Computed values

compound & symmetry & case & method & remark & result \\
\hline
Li₃N & P6/mmm & (0001) in-plane biaxial strain of -1.2% & PET-OMat-S (machine-learned potential) & - & total energy per atom referenced to zero strain 1.676 meV/atom; average in-plane normal stress (+ tensile, − compressive) -2.068 GPa \\
α-N & Pa-3 & under +1.5% shear between [001] and [110] & vdW-DF & - & total energy per atom referenced to zero strain 0.099 meV/atom; shearing stress 0.003 GPa \\
AgZnNbO4 & I-4 & +1.5% biaxial strain in the (001) plane, other dimensions held & DFT (r2SCAN) & - & total energy per atom referenced to zero strain 2.053 meV/atom; average in-plane normal stress (+ tensile, − compressive) 1.577 GPa \\
1T-PtS₂ & P-3m1 & (10-10) in-plane biaxial strain of +1% & DFT-LDA & - & total energy per atom referenced to zero strain 1.488 meV/atom; average in-plane normal stress (+ tensile, − compressive) 1.418 GPa \\
In₄SnSe₈ & R3m & under uniaxial strain of +3% in the [1-100] direction, other dimensions fixed & PET-OMAD-S (machine-learned potential) & - & total energy per atom referenced to zero strain 4.819 meV/atom; applied uniaxial stress (σ > 0 for tension) 1.876 GPa \\
Ta₃Cr₅ & Cmmm & under uniaxial strain of +3% in the [010] direction, other dimensions fixed & PET-OMAD-S (machine-learned potential) & - & total energy per atom referenced to zero strain 10.96 meV/atom; applied uniaxial stress (σ > 0 for tension) 8.398 GPa \\
C₄H₈N₁₀O₈ & P-1 & +1.6% (010) biaxial strain, out-of-plane dimension fixed & r2SCAN+D3(BJ) & - & total energy per atom referenced to zero strain 0.697 meV/atom; average in-plane normal stress (+ tensile, − compressive) 0.708 GPa \\
ordered Sn₀.₆Ge₀.₁Si₀.₃ & R3m & (0001) in-plane biaxial strain of -1.5% & DFT (PBEsol) & - & total energy per atom referenced to zero strain 4.088 meV/atom; average in-plane normal stress (+ tensile, − compressive) -1.537 GPa \\
Mg₄RhPd₂Ag & R-3m & +3% (0001) biaxial strain, out-of-plane dimension fixed & PET-OMat-S (machine-learned potential) & - & total energy per atom referenced to zero strain 18.00 meV/atom; average in-plane normal stress (+ tensile, − compressive) 5.441 GPa \\
ordered SnS₀.₂Se₀.₆Te₀.₂ & I4mm & uniaxial strain ∥ [001]: +2% & DFT (PBEsol) & - & total energy per atom referenced to zero strain 2.453 meV/atom; applied uniaxial stress (σ > 0 for tension) 1.397 GPa \\
BaLaMn₂S₅ & P4/mmm & (001) in-plane biaxial strain of -0.75% & MACE-MPA-0 (machine-learned potential) & - & total energy per atom referenced to zero strain 1.232 meV/atom; average in-plane normal stress (+ tensile, − compressive) -1.126 GPa \\
Co3Pt2 & P-3m1 & +1.5% biaxial strain in the (0001) plane & MACE-MPA-0 (machine-learned potential) & - & total energy per atom referenced to zero strain 7.535 meV/atom; average in-plane normal stress (+ tensile, − compressive) 5.841 GPa \\
YbPt₅ & Cm & (001) in-plane biaxial strain of +2% & SevenNet-l3i5 (machine-learned potential) & doubtful: the cells may differ in a second way, such as a distortion that only some of them made, so their differences needn't come from the stated change & total energy per atom referenced to zero strain -13.14 meV/atom; average in-plane normal stress (+ tensile, − compressive) 0.918 GPa \\
V₂W₂Mo₃ & C2/m & (001) in-plane biaxial strain of -1.5% & DFT (r2SCAN) & - & total energy per atom referenced to zero strain 10.03 meV/atom; average in-plane normal stress (+ tensile, − compressive) -7.182 GPa \\
La₂Pt₃Hg₃ & Amm2 & (001) in-plane biaxial strain of -2.4% & PET-OMAD-S (machine-learned potential) & - & total energy per atom referenced to zero strain 10.04 meV/atom; average in-plane normal stress (+ tensile, − compressive) -3.139 GPa \\
NaCl-type KBr & - & uniaxial strain ∥ [111]: +3% & DFT (r2SCAN) & - & total energy per atom referenced to zero strain 1.183 meV/atom; applied uniaxial stress (σ > 0 for tension) 0.463 GPa \\